Simulation summary

| compound | symmetry | case | theory | remark | result | observed |
|---|---|---|---|---|---|---|
| glassy InGaZnO4 | - | Ga atom (bonded to 4 O; 3.75 Å from the defect) at an O vacancy (charge +2; the missing O was bonded to 2 In and 1 Ga; nearest metals In at 2.3 Å, Ga at 2.9 Å, In at 3.0 Å, Ga at 3.7 Å and Ga at 3.8 Å) | DFT-r2SCAN | such values missed their lab check; a learned potential made the glass | ⁷¹Ga NMR quadrupolar coupling parameter C_Q -15.0 MHz; asymmetry parameter η of the electric field gradient tensor 0.53 | - |
| an isolated pair of neutral Ag and La atoms | - | lowest electronic state found, spin-unrestricted | scalar-relativistic r²SCAN | - | excess of α over β electrons at an interatomic distance of 0.35 Å 2; excess of α over β electrons at an interatomic distance of 0.4 Å 2; excess of α over β electrons at an interatomic distance of 0.45 Å 2; excess of α over β electrons at an interatomic distance of 0.5 Å 2; excess of α over β electrons at an interatomic distance of 0.7 Å 0.00; excess of α over β electrons at an interatomic distance of 0.8 Å 4 | - |
| Cu(111) with adsorbed BH3 and no other surface species or termination layer | - | coverage 1.14 per nm², intact | r²SCAN+rVV10 | this method missed its lab check; counts from the monomer, though the vapour can be largely dimers | ΔE_ads (negative means binding) -1.69 eV | - |
| on Ni(111), the step SiH3OC(CH3)(CHC(CH3)(O))(a) → acac(a) + SiH3(a) | - | acac: acetylacetonate | harmonic transition-state theory on rev-vdW-DF2 | this method missed its lab check on barriers; the path may rise further; it probably has a faster way to split; only an estimate, as no saddle converged | log₁₀(k_−1/s⁻¹), reverse step, per site with θ = 1 for each reacting adsorbate, T = 300 °C -3.7; common logarithm of the reaction probability per molecule striking the surface from the gas at 300 °C -0.4 | - |
| hydrolysis of the Si–H bond of SiHF2-H in water | - | 3 further explicit waters, in pure water, associative path | DLPNO-CCSD(T)/CBS//B3LYP-D4 plus ωB97M-V/SMD solvation | this method missed its lab check | complexation free energy at 25 °C (reactant complex minus separated reactants) 25.9 kJ mol⁻¹; ΔG at 25 °C from the separated reactants to the first transition state (Si–O bond formation with hydrogen transfer) 59.3 kJ mol⁻¹; ΔG_TS2 (Si-H breaking + H transfer, T = 25 °C, relative to the free reactants) 76.0 kJ mol⁻¹; relative free energy of the product complex (PC) at 25 °C, with the sum of the isolated reactants set to zero -80.5 kJ mol⁻¹ | - |
| zincite (zinc monoxide) | - | complex of N replacing O and N replacing O (N_O–N_O), charge -1, spin 1/2, about Cs symmetry, nucleus: Zn with 1 N at 1.93 Å and 3 O at 2.00 to 2.02 Å, 1.93 Å from the atom with the most spin | PBEsol on HSE06 geometries | the isotropic part lacks core polarization | ⁶⁷Zn isotropic hyperfine interaction A_iso -12.9 MHz; Zn-67 anisotropic HFCC A_dip (A∥ = A_iso + 2A_dip) 1.84 MHz | - |
| ordered Hf0.5Zr0.5O2 | P21 | Y replacing Zr (Y_Zr), an ordered alloy, in the growth that favours it most, with chemical potentials relative to the elements of -8.3 eV for Y and -9.04 eV for Zr | r²SCAN with HSE06 band edges | not checked against measurements | defect formation energy of the +1 charge state for E_F at the valence band edge 1.27 eV; defect formation energy of the -1 charge state for E_F at the valence band edge 2.60 eV; defect formation energy at mid-gap -0.25 eV | - |
| gaseous MoO2ClF | - | - | ωB97X-D3(BJ) | - | electric dipole magnitude 0.95 D | - |
| CH3OH adsorbed on Mo(321) | - | - | rev-vdW-DF2 | - | minimum bond length from adsorbed-species oxygen to surface molybdenum 2.32 Å; longest C–H bond in the adsorbed species 1.10 Å; C–O bond length in the adsorbate 1.46 Å; O–H bond length in the adsorbate 1.00 Å | - |
| bare m-ZrO2(-111) surface | - | etch step CH3Cl(g) → CH3 (on 1 O) + Cl (on 1 Zr) (CH3Cl breaking its C-Cl bond), 1.33 nm² cell | rev-vdW-DF2//r²SCAN+rVV10 | not checked against measurements | E(TS) − E(adsorbed state) 1.36 eV; apparent activation barrier relative to the separated reactants 0.71 eV; activation energy of the reverse reaction 1.99 eV; overall energy barrier (largest energy rise from any state to any later state) 1.36 eV | - |
| β-Si3N4(0001) surface with 6.0 NH2 and 6.0 NH groups per nm² | - | C atom (in C8H24N4Ta; bonded to 3 H and N; one of 8 alike) of the adsorbed product of the step N-H* + Ta(NMe2)5 → N-Ta(NMe2)4* + HNMe2, coverage 0.67 per nm² | r²SCAN+rVV10 | the product may have lower forms | d_min(C–H) 1.09 Å; largest bond length d(C–H) 1.10 Å; C–N bond length 1.45 Å; height above the topmost non-hydrogen atom of the adsorbate-free surface 3.1 Å | - |
| Co | P63/mmc | (01-16) surface, unreconstructed, vicinal to (0001) | DFT-PBEsol | not checked against measurements | electron work function 4.7 eV | Co (phase not stated): work function = 5 eV (typical literature value) |
| Si_DB (three Si neighbors) in the vicinity of the interface between N-containing SiO2 and Si(001) | - | 1.4 Å into the Si from interface 1 | DFT-HSE06 | one site in one model; one charge is only metastable; this method failed its lab check | vertical transition level relative to the Si valence band maximum, q = +1 → 0 0.26 eV; structural relaxation energy after vertical charging, q = +1 to q = 0 0.33 eV; mass-weighted displacement ΔQ between charge states +1 and 0 2.6 amu^½ Å | - |
| bare (0001) face of ruthenium | - | reaction AlCl3 → AlCl2* + Cl*, 1.01 nm² cell | r²SCAN+rVV10 | - | Al–Cl separation at the saddle point for the bond that breaks 2.46 Å; lower bound on the magnitude of the imaginary vibrational frequency at the transition state 60 1/cm; ΔZPE‡ relative to the separated reactants 0.00 eV | - |
| the reaction CH3NHCH2* → CH3NHCH* + H* on Al/Co-terminated CoAl(110) | - | - | harmonic transition-state theory on RPBE//rev-vdW-DF2 | - | log10 of the rate constant of the forward reaction in s⁻¹ at 200 °C 11.3; log10 of the rate constant of the forward reaction in s⁻¹ at 300 °C 11.6; log10 of the rate constant of the forward reaction in s⁻¹ at 400 °C 11.9; log₁₀(k_−1/s⁻¹), reverse step, per site with θ = 1 for each reacting adsorbate, T = 300 °C 8.0 | - |
| orthorhombic Pca2_1 Hf0.5Zr0.5O2 with Al and Si on 6.25% and 3.12% of the cation sites and compensating V_O on 1.56% of the O sites | - | stress-free, one quasi-random Zr15Hf14Al2SiO63 cell, single domain, axis 1 the long one and 3 along the polarization as counted from fluorite | r²SCAN+rVV10 | not checked against measurements; the polar phase is strongly distorted; uncertain, as one strain is very soft | d33 -2.7 pm/V; d31 -5.0 pm/V; d32 -1.8 pm/V; d15 -12.5 pm/V; d24 11.1 pm/V | - |
| SiGe (F-43m) with N on 1.56% of the Si sites (3.7×10²⁰ cm⁻³) | - | ordered alloy, periodic array of neutral dopants, at the undoped r2SCAN lattice, no spin-orbit coupling | DFT-r2SCAN | not checked against measurements | calculated doping-induced change in the separation of the host-like conduction and valence band edges 0.052 eV | - |
| α-quartz silicon(IV) oxide | P3221 | complex of Sn replacing Si and C replacing O (Sn_Si–C_O), charge +1, spin 1/2, about C1 symmetry, nucleus: Sn with 2 O at 1.97 to 2.30 Å, part of the defect, 3.03 Å from the atom with the most spin | DFT-HSE06 | this charge is never the stable one; the isotropic part lacks core polarization | A(¹¹⁹Sn) principal value (smallest in magnitude) -40.2 MHz; ¹¹⁹Sn hyperfine A-tensor eigenvalue with the second-largest absolute value -48.0 MHz; largest-magnitude principal value of the ¹¹⁹Sn hyperfine tensor -158 MHz | - |
| cluster of 5 Cu atoms on the 2×1-reconstructed Ge(100) surface with one H adsorbed on each dimer atom | - | lowest form found, unreacted with the surface | r²SCAN+rVV10 | this method missed its lab check; an atom lies within the surface; may include a change of the surface itself; includes the cost of raising sunken adatoms to the surface; rests on an intact structure that is metastable against reacting with the surface | binding energy of one atom to the rest of the adsorbed cluster, relative to an isolated adatom (positive if bound) 1.11 eV | - |
| layered hexagonal phase of GaN with a gadolinium cation fraction of 16.7%, constrained to stay flat | - | clamped to the wurtzite phase's (0001) plane at -1% biaxial strain, one quasi-random Ga40Gd8N48 cell | DFT-PBEsol | not checked against measurements | a 3.260 Å; unit-cell edge c 5.402 Å | - |
| La4CoCd | F-43m | r2SCAN structure | r²SCAN + spin-orbit coupling | - | v_F (Fermi-surface average) 1.72 ×10⁵ m/s | - |
| single K atom on freestanding InSe monolayer with one Se vacancy in the top Se layer | - | where it lands from below | r²SCAN+rVV10 | - | atoms-in-molecules (AIM) charge on K 0.88 e; Hirshfeld moment on K 0.00 μB; total spin moment of the cell 1 μB; shortest K–Se distance d_min 3.21 Å | - |
| gaseous GeH2I⁻ | - | singlet, anion of: iodogermyl radical | ωB97X-D3(BJ) | - | distance from the germanium centre to a ligand hydrogen atom 1.600 Å; Ge–I interatomic distance 2.702 Å; angle subtended at Ge by two H atoms 92 degrees; H–Ge–I angle 93 degrees | - |
| gaseous AlCl2(NHtBu) | - | name: (tert-butylamido)dichloroaluminium | binary-encounter-Bethe (BEB) theory on Hartree-Fock orbitals with an ωB97M-V threshold | not checked against measurements | electron-impact TICS at 70 eV 20.9 Å²; electron-impact TICS at 100 eV 20.3 Å²; electron-impact TICS at 200 eV 16.0 Å²; electron-impact TICS at 500 eV 9.27 Å²; electron-impact TICS at 1000 eV 5.59 Å² | - |